- Nb2Mn3Be (space group P63/mmc), (10-10) surface: r²SCAN surface energy 2.44 J m⁻²
- CdIn₂SnBi₄(111) surface (space group I4̄2m, No. 121): r²SCAN+rVV10 surface energy 0.50 J m⁻²